Computed values

r2SCAN gives MnTa3 [Cmmm] a cell volume per atom of 16.2 Å3/atom. PET-OMat-S (machine-learned potential) predicts that As6Ga7N [R3m] has a cell volume per atom of 22.1 Å3/atom.